First-principles data

r2SCAN meta-GGA gives a Ga atom (bonded to 5 O; 3.62 Å from the defect) at an O vacancy with one H 3.0 Å away (charge -1; as H on metal; the missing O was bonded to 3 Ga; the metals nearest to the vacant site are Ga at 1.0 Å, Ga at 1.8 Å, Ga at 2.5 Å, Ga at 3.0 Å and Ga at 3.2 Å) in am-Ga2O3 (remark: not checked against measurements; a learned potential made the glass; metals trap two of the electrons; includes a lasting rearrangement of the glass; without the cell's charged background, about 0.2 eV higher per unit of positive charge; with the core hole its sign may differ) a Ga 1s BE shift (initial state only) vs. mean Ga BE of the defect-free film of -0.02 eV and an initial-state chemical shift of the Ga 1s XPS binding energy from the same atom's defect-free value of -0.02 eV.

r2SCAN meta-GGA predicts that a Ga atom (bonded to 4 O; 3.81 Å from the defect) at an O vacancy holding one H (charge +1; as H on metal; the missing O was bonded to 2 Ga and 1 Zn; nearest metals Ga at 1.8 Å, Zn at 2.1 Å, Ga at 2.7 Å, Ga at 3.6 Å and Ga at 3.6 Å) in a-Ga-Zn-O (cation ratio Ga:Zn = 2:1) (remark: not checked against measurements; a learned potential made the glass; without the cell's charged background, about 0.2 eV higher per unit of positive charge; with the core hole its sign may differ) has a Ga 1s BE shift (initial state only) vs. mean Ga BE of the defect-free film of -0.23 eV and an initial-state chemical shift of the Ga 1s XPS binding energy from the same atom's defect-free value of 0.12 eV.

r2SCAN meta-GGA gives a Ga atom (bonded to 5 O; 3.80 Å from the defect) at an O vacancy holding one H (charge +1; as H on metal; the missing O was bonded to 3 Ga; nearest metals Ga at 1.8 Å, Ga at 1.9 Å, Ga at 2.2 Å, Ga at 3.6 Å and Ga at 3.8 Å) in amorphous In-Ga oxide (In:Ga = 1:5) (remark: not checked against measurements; a learned potential made the glass; without the cell's charged background, about 0.2 eV higher per unit of positive charge; with the core hole its sign may differ) a Ga 1s BE shift (initial state only) vs. mean Ga BE of the defect-free film of -0.49 eV and an initial-state chemical shift of the Ga 1s XPS binding energy from the same atom's defect-free value of -0.07 eV.

r2SCAN meta-GGA gives a Ga atom (bonded to 4 O; to 5 O without the defect; 2.22 Å from the defect) at an O vacancy (charge +2; the missing O was bonded to 2 In and 1 Ga; nearest metals Ga at 2.2 Å, In at 2.5 Å, Ga at 2.5 Å, In at 2.9 Å and In at 3.5 Å) in a-In-Ga-O (cation ratio In:Ga = 1:2) (remark: not checked against measurements; a learned potential made the glass; without the cell's charged background, about 0.2 eV higher per unit of positive charge; with the core hole its sign may differ) a Ga 1s BE shift (initial state only) vs. mean Ga BE of the defect-free film of -0.10 eV and an initial-state chemical shift of the Ga 1s XPS binding energy from the same atom's defect-free value of 0.18 eV.

r2SCAN meta-GGA predicts that a Ga atom (with a share of the trapped electrons; neighbours O at 1.83, 1.90 and 1.91 Å; nearest metal In at 2.64 Å; 1.48 Å from the defect) at an O vacancy (charge 0; the missing O was bonded to 1 In, 1 Ga and 1 Zn; nearest metals Ga at 1.5 Å, In at 1.8 Å, Zn at 2.5 Å, Ga at 3.3 Å and Ga at 3.5 Å) in amorphous In-Ga-Zn oxide (In:Ga:Zn = 1:4:1) (remark: not checked against measurements; a learned potential made the glass; with the core hole its sign may differ) has a Ga 1s BE shift (initial state only) vs. mean Ga BE of the defect-free film of -0.25 eV and an initial-state chemical shift of the Ga 1s XPS binding energy from the same atom's defect-free value of 0.26 eV.